First-principles data

Substitutional As on the P site (site 1 of 6) in monoclinic InAlP2 (Cm, monoclinic) (1 of 18 replaced) was studied in r²SCAN, where its ΔE_sub equals 0.13 eV. Substitutional Si on the Li site (4-fold site) in anticotunnite Li2O (1 of 32 replaced) was studied in PET-OMat-S (machine-learned potential), where its ΔE_sub equals 3.48 eV. Within r²SCAN, substitutional H on the O site in cubic Ba2SrSeO6 (Fm-3m, cubic) (1 of 24 replaced) (remark: doubtful: a missing or small moment may come from starting with too little spin, or none) is found to have a ΔE_sub of 4.18 eV. Within HSE06, substitutional Nb on the W site in trigonal TaWMo3N5 (P3m1, trigonal) (1 of 4 replaced) (remark: doubtful: it includes the strain energy of another functional's geometry) is found to have a ΔE_sub of -2.54 eV. Lu substituting for V (12-fold site) in V5Se4 (I4/m) (1 in 15) was studied in r²SCAN, where its ΔE_sub equals 1.15 eV. Within HSE06, B substituting for C in Ti4AuZnC2 (P-6m2) (1 in 8) (remark: doubtful: it includes the strain energy of another functional's geometry) is found to have a ΔE_sub of 1.45 eV. Within PBEsol, substitutional Fe on the Ni site (8-fold site) in hexagonal Ni5Si3 (P63/mcm, hexagonal) (1 of 20 replaced) is found to have a ΔE_sub of 0.08 eV. Within PET-MAD-S 1.6 (machine-learned potential), substitutional Li on the Ag site in tetragonal La5Ag2Sb (I4/mcm, tetragonal) (1 of 8 replaced) is found to have a ΔE_sub of 0.62 eV. Substitutional As on the Te site (next to 3 Sc) in trigonal Sc2GeSb2Te7 (P-3m1, trigonal) (1 of 21 replaced) was studied in vdW-DF3-opt1 (remark: doubtful: it includes the strain energy of another functional's geometry), where its ΔE_sub equals 1.13 eV. Substitutional K on the La site (6-fold site) in tetragonal La3RuTe2 (I4/mmm, tetragonal) (1 of 15 replaced) was studied in MS-PBEl (remark: doubtful: it includes the strain energy of another functional's geometry), where its ΔE_sub equals 1.76 eV. Within MACE-MPA-0 (machine-learned potential), Ga substituting for Sn in Mg2SnZnO4 (Pm) (1 in 4) is found to have a ΔE_sub of -0.87 eV. Substitutional Mg on the Mo site (site 1 of 2) in trigonal MoN (P31c, trigonal) (1 of 24 replaced) was studied in MACE-MPA-0 (machine-learned potential), where its ΔE_sub equals -0.43 eV.